Calculated properties

RPBE gives NiCu3 (space group Cmmm) (remark: on (001)) a RPBE electric double-layer capacitance of 16.8 μF/cm² and a potential of zero charge (RPBE) of -0.09 V. r2SCAN+rVV10 predicts that Y3ZrN4 (space group Cmmm) has a crystal elongation from the Wulff construction of 1.02, a flatness of the Wulff polyhedron of 1, a ⟨γ⟩_Wulff of 1.45 J m-2, a formation energy at a particle size of 5 nm of -1.863 eV atom⁻¹ and an equilibrium morphology sphericity of 0.81. r2SCAN gives filled β-Mn-type Mo3Re2C a heat of formation of 0.00 eV atom⁻¹. r2SCAN predicts that Cu24Al7Te (space group Pm-3m) has a heat of formation of -0.12 eV atom⁻¹.